DFT results

We ran LAK on r2SCAN geometries on an In atom (bonded to 6 O at 2.14 to 2.28 Å) in amorphous multicomponent oxide with In, Ga and Zn cations in a mole ratio of 10:1:1 (pristine, quenched model 7) (remark: such values missed their lab check, which had only other elements; a learned potential made the glass) and found that its ¹¹⁵In quadrupolar coupling constant C_Q is 165 MHz.
When a Ga atom (bonded to 5 O at 1.87 to 2.07 Å) in amorphous multicomponent oxide with In, Ga and Zn cations in a mole ratio of 4:1:1 (pristine, quenched model 6) is calculated with LAK on r2SCAN geometries (remark: such values missed their lab check; a learned potential made the glass), the quadrupole interaction constant C_Q of the ⁷¹Ga nucleus is -17.9 MHz.